Simulation summary

With CCSD(T)//ωB97X-D3(BJ), we obtain for gas-phase silyl group transfer between MoF₆ and SiH₄ producing Mo(SiH₃)F₅ and HF (remark: not checked against measurements) an enthalpy change of the reaction at 298 K of 66.8 kJ mol⁻¹.
Calculations on the gas-phase proton-transfer reaction AlH(CH₃)₂ + N₂H₄ → AlH(NH₂NH)(CH₃) + CH₄ with r2SCAN-D4//ωB97X-D3(BJ) yield an enthalpy change of the reaction at 298 K of -112.3 kJ mol⁻¹.
Calculations on the gas-phase reaction between HfI₄ and SiH₂ yielding the insertion product Hf(SiH₂I)I₃ with r2SCAN-D4//ωB97X-D3(BJ) (remark: the same calculation in ωB97M-V missed its lab check on transition metals' reaction enthalpies; the bond is only partly broken in the product) yield an enthalpy change of the reaction at 298 K of -160.4 kJ mol⁻¹.
With r2SCAN-D4//PBE0-D3(BJ), we obtain for the gas-phase reaction Ti(OEt)4 + HF → TiF(OEt)3 + EtOH (remark: not checked against measurements) a reaction enthalpy ΔHr at T = 298 K of -49.0 kJ mol⁻¹.
Calculations on the gas-phase reaction Al(CH3CH(CH3)O)(CH3)2 + Si(OH)(NH2)3 → Al(CH3CH(CH3)O)(OSi(NH2)3)(CH3) + CH4 (second reactant: a molecular model of a silanol on nitride; surface modeled: silicon nitride) with PW6B95-D3(BJ)//ωB97X-D3(BJ) (remark: not checked against measurements; the new group bends back onto the metal, which a surface may not allow) yield an enthalpy change of the reaction at 298 K of -212.6 kJ mol⁻¹.
Calculations on the gas-phase reaction Ru(C2H5)Cp(CO) + Si(NH2)4 → RuH(NHSi(NH2)3)(C2H5)Cp(CO) (second reactant: a molecular model of an amino group; surface modeled: silicon nitride) with PW6B95-D3(BJ)//ωB97X-D3(BJ) (remark: not checked against measurements; a species has a lower, rearranged form) yield an enthalpy change of the reaction at 298 K of 73.3 kJ mol⁻¹.
Calculations on the gas-phase reaction Y(OtBu)3 → Y(OH)(OtBu)2 + Me2C=CH2 with PBE0-D3(BJ) (remark: not checked against measurements) yield a reaction enthalpy ΔHr at T = 298 K of 71.7 kJ mol⁻¹ and a ΔS(298 K, 1 bar) for the reaction of 180 J/(mol K).
Calculations on the gas-phase reaction Hf(NEt2)(OMe)3 → Hf(NHEt)(OMe)3 + C2H4 with r2SCAN-D4//PBE0-D3(BJ) (remark: not checked against measurements) yield a reaction enthalpy ΔHr at T = 298 K of 81.2 kJ mol⁻¹.
With PW6B95-D3(BJ)//ωB97X-D3(BJ), we obtain for the gas-phase ligand exchange CoCp(CO)2 + AlH3 → CoH(CO)2 + AlH2Cp (remark: not checked against measurements) an enthalpy change of the reaction at 298 K of 114.6 kJ mol⁻¹.
Calculations on the gas-phase reaction Al(C2H5)2(MeCp) → Al(C2H5)(MeCp)(CH2) + CH3 with optB88-vdW//PBE0-D3(BJ) (remark: not checked against measurements) yield a reaction enthalpy ΔrH at T = 298 K of 333.2 kJ mol⁻¹.
Calculations on the gas-phase reaction WH6 + NH3 → WH5(NH2) + H2 with CCSD(T)//PBE0-D3(BJ) (remark: not checked against measurements) yield a reaction enthalpy ΔHr at T = 298 K of -112.8 kJ mol⁻¹.
With ωB97M(2)//PBE0-D3(BJ), we obtain for the gas-phase reaction AlCl2(NHtBu) → AlCl2(NH2) + Me2C=CH2 (remark: not checked against measurements) a reaction enthalpy ΔHr at T = 298 K of 61.6 kJ mol⁻¹.